Computed values

GaSb, Te incorporated on the Sb sublattice complexed with a Ga-on-Sb antisite defect / HSE / complex binding energy for E_F at midgap (energy released on pairing) 0.47 eV / complex binding energy for E_F at the CBM (energy released on pairing) 0.47 eV
bixbyite In2O3 in Ia-3, Zn on In's site next to interstitial F / PBE0 (remark: Zn_In–F_i can rearrange into a lower defect; F_i can rearrange into a lower defect) / complex binding energy for (Zn(In)–F(i))′ formed from Zn(In)′ + F(i)× (energy released on pairing) 0.41 eV / complex binding energy for (Zn(In)–F(i))′′ formed from Zn(In)′ + F(i)′ (energy released on pairing) -0.29 eV
ordered Hf0.5Zr0.5O2 in Pc, La incorporated on the Zr sublattice complexed with C incorporated on the O sublattice, ordered alloy / r²SCAN / complex binding energy for (C(O)–La(Zr))• formed from C(O)•• + La(Zr)′ (energy released on pairing) 0.97 eV / complex binding energy for (C(O)–La(Zr))× formed from C(O)• + La(Zr)′ (energy released on pairing) 0.86 eV / complex binding energy for (C(O)–La(Zr))′ formed from C(O)× + La(Zr)′ (energy released on pairing) 0.64 eV / complex binding energy for (C(O)–La(Zr))′′′ formed from C(O)′′ + La(Zr)′ (energy released on pairing) -0.86 eV
HfO2 in Pca21, Ti on Hf's site next to interstitial O / PBE0 (remark: the host may rearrange around O_i(+2)) / complex binding energy for (Ti(Hf)–O(i))•• formed from Ti(Hf)× + O(i)•• (energy released on pairing) 0.58 eV
α-quartz O2Si, C incorporated on the Si sublattice complexed with C incorporated on the Si sublattice / HSE (remark: the host may rearrange around C_Si–C_Si(-2); some electrons of C_Si–C_Si(-2) may be the host's own; some electrons of C_Si(-2) may be the host's own; the host may rearrange around C_Si(-2)) / complex binding energy for E_F at the CBM (energy released on pairing) 1.30 eV
BN in F-43m, S incorporated on the N sublattice complexed with O incorporated on the N sublattice / HSE / complex binding energy for (O(N)–S(N))•• formed from O(N)• + S(N)• (energy released on pairing) -0.77 eV / complex binding energy for (O(N)–S(N))× formed from O(N)′ + S(N)• (energy released on pairing) 1.40 eV
hafnon (HfO4Si), Y incorporated on the Hf sublattice complexed with N incorporated on the O sublattice / HSE / complex binding energy for E_F at midgap (energy released on pairing) -0.70 eV / complex binding energy for E_F at the CBM (energy released on pairing) -0.70 eV / complex binding energy for neutral defects (energy released on pairing) 1.51 eV
A-type La2O3, La vacancy defect complexed with Y incorporated on the La sublattice / PBE0 (remark: the host may rearrange around Y_La–v_La(0); the host may rearrange around v_La(0)) / complex binding energy for (Y(La)–Vac(La))× formed from Y(La)× + Vac(La)× (energy released on pairing) 0.24 eV
beta-N4Si3 in P63/m, Si-on-N antisite defect complexed with Ge incorporated on the Si sublattice / PBE0 (remark: some electrons of Ge_Si–Si_N(-3) may be the host's own; Ge_Si–Si_N can rearrange into a lower defect) / complex binding energy for (Ge(Si)–Si(N))′′′ formed from Ge(Si)′′ + Si(N)′ (energy released on pairing) 1.01 eV
baddeleyite (O2Zr), La incorporated on the Zr sublattice complexed with Al incorporated on the Zr sublattice / PBE0 (remark: the host may rearrange around Al_Zr–La_Zr(0)) / complex binding energy for (Al(Zr)–La(Zr))× formed from Al(Zr)× + La(Zr)× (energy released on pairing) 2.07 eV
zinc-blende GaAs in F-43m, S on As's site next to Sn on Ga's site / HSE / complex binding energy for (S(As)–Sn(Ga))•• formed from S(As)• + Sn(Ga)• (energy released on pairing) -0.48 eV / complex binding energy for (S(As)–Sn(Ga))× formed from S(As)• + Sn(Ga)• + 2 e⁻ (energy released on pairing) 0.47 eV
monoclinic Ga2O3, Zr incorporated on the Ga sublattice complexed with N incorporated on the O sublattice / r²SCAN (remark: N_O–Zr_Ga(+5) may not be converged; the host may rearrange around N_O–Zr_Ga(+5)) / complex binding energy for (N(O)–Zr(Ga))••••• formed from N(O)•••• + Zr(Ga)• (energy released on pairing) -2.32 eV